Relaxed structures from a DFT study of Hf on La's site next to a vacancy of O in La2O3 (P-3m1); on the O site with 4 La at a mean 2.39 Å

They can include metastable forms, forms that only their symmetry keeps from distorting, and reference structures, such as a clean host or a free molecule. Many lattices were held, and may come from another functional. Learned potentials proposed many of the starting structures, and made any amorphous part.

A supercell with the defect (1 Hf, 47 La and 71 O atoms, net moment 1 μB), relaxed in HSE06:
119
Lattice="0 13.6321 0 11.8057 -6.816 0 0 -6.816 -12.254" pbc="T T T"
O 7.919 -6.751 -12.177
O 5.884 -3.409 -12.235
O 3.887 0.065 -12.177
O 5.921 3.407 -12.234
O 0 6.582 -12.148
O -0.001 0.364 -11.912
La 9.867 -1.259 -10.757
La 1.94 5.558 -10.758
La 5.919 -7.944 -10.726
La 9.861 -7.873 -10.696
La 0 -4.592 -10.727
La 3.913 -4.553 -10.729
La 7.834 -4.503 -10.739
La 1.944 -1.057 -10.696
La 5.886 -1.128 -10.726
La 3.972 2.313 -10.739
La 7.893 2.263 -10.729
Hf -0.001 1.976 -10.426
O 0 -2.307 -10.156
O 7.892 -9.083 -10.094
O 1.961 -5.741 -10.103
O 5.883 -5.679 -10.071
O 9.897 -5.481 -10.082
O 3.913 -2.267 -10.094
O 5.923 1.137 -10.071
O 9.845 1.075 -10.103
O 1.908 1.336 -10.084
O 0.001 4.013 -10.123
O 7.85 -2.246 -10.049
O 3.956 4.57 -10.05
O 9.917 -1.188 -8.354
O 1.89 5.628 -8.354
O 5.899 -7.952 -8.286
O 9.785 -7.959 -8.313
O 3.92 -4.56 -8.284
O 7.872 -4.551 -8.287
O 0 -4.543 -8.304
O 2.02 -1.143 -8.313
O 5.907 -1.136 -8.286
O 3.933 2.265 -8.288
O 7.886 2.256 -8.284
La 0 -2.224 -7.692
La 9.843 1.096 -7.667
La 1.963 7.911 -7.667
La 5.92 -5.682 -7.645
La 9.877 -5.691 -7.643
La 3.949 -2.279 -7.64
La 7.893 -2.273 -7.64
La 1.927 1.125 -7.644
La 5.885 1.134 -7.645
La 0 4.474 -7.61
La 3.913 4.542 -7.64
La 7.856 4.536 -7.64
O 9.929 -3.444 -6.185
O -0.001 0.035 -6.154
O 1.878 3.372 -6.186
O 7.849 -6.835 -6.111
O 1.967 -3.395 -6.11
O 5.951 -3.402 -6.124
O 3.957 -0.02 -6.11
O 7.96 -0.041 -6.139
O 5.853 3.414 -6.125
O 9.839 3.42 -6.11
O 0.001 6.768 -6.079
O 3.846 6.776 -6.14
La 9.818 -7.965 -4.616
La 7.86 -4.557 -4.623
La 3.918 -4.547 -4.611
La 5.936 -1.153 -4.603
La 1.988 -1.149 -4.615
La 0 2.237 -4.607
La 3.945 2.259 -4.623
La 7.888 2.268 -4.611
La 5.87 5.663 -4.603
La 0 9.119 -4.611
La 9.877 -1.1 -4.549
La 1.929 5.716 -4.549
O 9.819 -5.68 -3.963
O 3.966 -2.276 -3.971
O 1.986 1.136 -3.964
O 5.91 1.125 -3.986
O 7.84 4.539 -3.973
O 5.896 7.941 -3.986
O 0 11.375 -3.966
O 7.937 -2.276 -3.939
O 9.849 1.153 -3.923
O 0 4.496 -3.884
O 3.869 4.54 -3.938
O 1.957 7.969 -3.923
O 7.855 -4.547 -2.184
O 1.969 -1.132 -2.207
O 5.975 -1.125 -2.168
O 3.951 2.268 -2.184
O 7.85 2.257 -2.203
O 5.831 5.691 -2.168
O 9.837 5.683 -2.207
O 0 9.121 -2.162
O 3.956 9.073 -2.203
O 9.903 -1.093 -2.054
O 0 2.191 -2.12
O 1.903 5.724 -2.054
La 9.783 -5.711 -1.523
La 3.953 -2.269 -1.521
La 7.916 -2.278 -1.498
La 2.023 1.106 -1.523
La 5.91 1.136 -1.529
La 9.834 1.23 -1.451
La 0 4.425 -1.493
La 3.891 4.538 -1.498
La 7.853 4.547 -1.521
La 1.973 8.046 -1.451
La 5.896 7.952 -1.529
La 0 11.37 -1.511
O 9.581 3.514 -0.109
O 2.225 10.33 -0.11
O 9.832 -3.461 -0.035
O 3.936 -0.013 -0.037
O 1.974 3.355 -0.035
O 7.869 6.803 -0.037
